Computed values

amorphous In-Ga-O with In:Ga = 1:5, Ga atom (bonded to 5 O; to 4 O without the defect; 2.48 Å from the defect) at interstitial H (charge -1; as a hydroxyl; nearest metals Ga at 2.4 Å, Ga at 2.5 Å, In at 2.6 Å, Ga at 3.0 Å and Ga at 3.1 Å) / DFT-r2SCAN (remark: such values missed their lab check; a learned potential made the glass; metals trap two of the electrons, and in HSE06 such forms are almost never as stable as charge +1) / quadrupole coupling C_Q of ⁷¹Ga -16.0 MHz / field-gradient asymmetry η 0.28